DFT results

1. Bi5S8 (space group F-43m): r2SCAN electronic density of states near the Fermi level (within about 0.4 eV) 0.295 states/eV per atom
2. L12 TiAl3 (space group Pm-3m), Pb substituting for Al, 1 in 24: PBEsol electronic density of states near the Fermi level (within about 0.4 eV) 0.586 states/eV per atom
3. Ti2In5 (space group P4/mbm): r2SCAN electronic density of states near the Fermi level (within about 0.4 eV) 0.614 states/eV per atom
4. TaMoCuAl8 (space group Cm), Mo_Al× (next to 7 Al, 3 Cu and 2 Mo), 33-atom supercell: HISS electronic density of states near the Fermi level (within about 0.4 eV) 0.220 states/eV per atom
5. Co2AlSi2 (space group P-3m1), Ni_Co, on 1 of 18 sublattice sites: optB86b-vdW electronic density of states near the Fermi level (within about 0.4 eV) 0.306 states/eV per atom
6. Al3BN2P2 (space group P3m1), O_i×, 32-atom supercell: r2SCAN electronic density of states near the Fermi level (within about 0.4 eV) 0.073 states/eV per atom
7. Ta2NbRu (space group Fm-3m), V_Nb×, 32-atom supercell: MVS electronic density of states near the Fermi level (within about 0.4 eV) 0.654 states/eV per atom
8. HfZr4MoN6 (space group Pm), V_N× (next to 1 Hf and 5 Zr), 24-atom supercell: r2SCAN electronic density of states near the Fermi level (within about 0.4 eV) 0.385 states/eV per atom
9. Ti4Mn3Fe (space group P4/mmm), vanadium-on-Ti substitution (next to 8 Mn), on 1 of 16 sublattice sites: PBEsol electronic density of states near the Fermi level (within about 0.4 eV) 0.962 states/eV per atom, total spin moment m_s of the cell 0.000 μ_B, largest single-site spin moment (m_max) 0.000 μ_B
10. WSi7C8 (space group Pm): OFR2 electronic density of states near the Fermi level (within about 0.4 eV) 0.148 states/eV per atom
11. MgTi2Pd4Zn (space group R-3m): SCAN+rVV10 electronic density of states near the Fermi level (within about 0.4 eV) 0.728 states/eV per atom
12. CrMnPd6 (space group P4/mmm), Cu_Mn, on 1 of 4 sublattice sites: r2SCAN electronic density of states near the Fermi level (within about 0.4 eV) 1.080 states/eV per atom, spin polarization near the Fermi level 22.14 %, total spin moment m_s of the cell 28.42 μ_B, largest single-site spin moment (m_max) 4.337 μ_B